First-principles data

| formula | space group | system | functional | remark | calculated smallest direct gap [eV] |
|---|---|---|---|---|---|
| InScSe2 | R3m, rhombohedral | - | HSE06 hybrid DFT | - | 1.859 |
| CdCu2In2Se5(010) slab | Cm, monoclinic | 4.1 Å thick film | HSE12 | - | 2.134 |
| MoSSe | Pmmn, orthorhombic | 2D sheet, 4-layer-thick film | r2SCAN+D3(BJ) | - | 1.474 |
| ordered HfS1.5Se0.5 | Pm, monoclinic | - | GW (G₀W₀@r2SCAN) | - | 1.889 |
| Zr2N2O | C2/m | - | HSE06 hybrid DFT | - | 3.130 |
| Li2RaS4Si(100) slab | I-42m, tetragonal | 13.2 Å thick film | DFT (PBEsol) | - | 2.674 |
| PbSe2 | I4/mcm | (100) surface, 9.6 Å film | HSE06 hybrid DFT | - | 0.761 |
| HfS4Se2Sn2 | C2/m, monoclinic | - | HSE06+D3(BJ) | - | 1.494 |
| Cu2HfS3(010) slab | P21/m, monoclinic | 7.3 Å thick film | HISS | - | 2.631 |
| Cu2SnTe3(100) slab | Imm2, orthorhombic | 4.3 Å thick film | DFT-LDA | - | 0.320 |
| Hg2SeTe2Zn | Cm, monoclinic | - | HSE03 | - | 0.292 |
| KZnSb | P-6m2 | (11-20) surface, 6.7 Å film | optPBE-vdW | - | 0.598 |
| Mg2RaS3(010) slab | Immm, orthorhombic | 10.4 Å thick film | HSE06 hybrid DFT | - | 3.315 |
| Mg2GeSiO6 | P21/c | (010) surface, 10.1 Å film | HSE06 hybrid DFT | - | 4.654 |
| BiSTe(001) slab | C2/m, monoclinic | 22.5 Å thick film | DFT (PBEsol) | doubtful: the gap is so narrow that the bands may be crossed or inverted | 0.073 |
| AsBiSr3(100) slab | Pmmn, orthorhombic | 7.2 Å thick film | sX-LDA | doubtful: the gap is so narrow that the bands may be crossed or inverted | 0.114 |